First-principles data

Compound & Space group & Case & Theory & Remark & ΔE_sub [eV] \\
\hline
TaCrN & P31m & oxygen at the nitrogen position (site 2 of 2), 1 in every 9 substituted & r²SCAN & - & -0.38 \\
perovskite RbCaH3 & - & yttrium at the calcium position, 1 in every 8 substituted & PBEsol & - & 0.77 \\
BaAuGe & P6_3/mmc & zinc at the gold position, 1 in every 8 substituted & PBEsol & - & 0.41 \\
Cd5ZnS6 & R3 & I substituting for S (site 4 of 4), 1 in 12 & r²SCAN & - & 1.68 \\
Sc4InBiO & P2_1/m & molybdenum at the scandium position (site 1 of 3), 1 in every 16 substituted & HSE06 & doubtful: it includes the strain energy of another functional's geometry & 2.36 \\
AcRhH6 & R-3m & titanium at the rhodium position, 1 in every 4 substituted & r²SCAN & - & 2.15 \\
Ag2ClF2 & Fddd & selenium at the chlorine position, 1 in every 6 substituted & HSE06 & doubtful: the cells may differ in a second way, such as a distortion that only some of them made, so their differences needn't come from the stated change & 1.02 \\
Pt3Au2 & P-3m1 & Cd substituting for Au, 1 in 14 & r²SCAN+SOC & doubtful: it includes the strain energy of another functional's geometry & -1.04 \\
Ba5Ta4O15 & P-3m1 & bismuth at the tantalum position (3-fold site), 1 in every 4 substituted & PBEsol & - & 8.20 \\
InAl4P5 & I-4m2 & tin at the indium position, 1 in every 5 substituted & SCAN+rVV10 & doubtful: it includes the strain energy of another functional's geometry & 1.64 \\
Bi4Sb2S2Te7 & P1 & tin at the bismuth position (site 3 of 4), 1 in every 8 substituted & r²SCAN+D3(BJ) & doubtful: it includes the strain energy of another functional's geometry & 0.32 \\
Sc4CuC2Sb & P-6m2 & Ga substituting for Sb, 1 in 4 & r²SCAN+SOC & doubtful: it includes the strain energy of another functional's geometry & 0.32 \\
Pb2TiNbO6 & P4/mmm & Sb substituting for Pb, 1 in 8 & PBEsol & - & 1.79 \\
HfZr4TiN6 & P3m1 & tin at the zirconium position (site 1 of 4), 1 in every 16 substituted & PET-OMAD-S (machine-learned potential) & - & 6.23 \\
MgTiNi4 & F-43m & copper at the nickel position, 1 in every 16 substituted & HSE06 & - & 0.36 \\
Ir4Rh & C2/m & Ag substituting for Rh, 1 in 6 & MACE-MPA-0 (machine-learned potential) & - & 1.58 \\
CsRb4Br5 & Immm & strontium at the rubidium position (site 2 of 2), 1 in every 12 substituted & HSE06 & doubtful: it includes the strain energy of another functional's geometry & 0.97 \\
SrCa2Zn2 & P4/mbm & cadmium at the zinc position, 1 in every 12 substituted & r²SCAN & - & -0.22 \\
Sr2MgAu3Al4 & C222 & thallium at the aluminum position (site 1 of 3), 1 in every 12 substituted & r²SCAN & - & 0.96 \\
Zr3Ti3GaSb2 & P-62m & lead at the antimony position, 1 in every 6 substituted & r²SCAN & - & 1.46 \\
BaMgLaRuO6 & I-4 & strontium at the barium position, 1 in every 4 substituted & r²SCAN+rVV10 & not the ground state & -0.25 \\
SnGe3SeTe3 & Cm & aluminum at the germanium position (site 3 of 3), 1 in every 18 substituted & r²SCAN & - & -0.19 \\
In3AlAsSb3 & Amm2 & lead at the aluminum position, 1 in every 4 substituted & r²SCAN+SOC & doubtful: it includes the strain energy of another functional's geometry & 1.28 \\
V12AuSi3 & Pmmm & manganese at the vanadium position (site 4 of 5), 1 in every 24 substituted & r²SCAN & - & 0.34 \\